First-principles data

PBE0-D3(BJ)//ωB97X-D3(BJ) run on gaseous Cu(thd)2⁺, triplet, cation of: bis(2,2,6,6-tetramethyl-3,5-heptanedionato)copper (remark: the singlet is spin-contaminated, so the true gap is probably about twice this; a ground state's spin is unsure) finished: Eel(S = 0) − Eel(S = 1) = 0.03 eV